formula  functional  remark  ΔHf (neutral, Δμ_I = 0, bulk I reference) [eV]
an adatom of I on free-standing monolayer 2H-MoS2  HSE06  not checked against measurements  0.88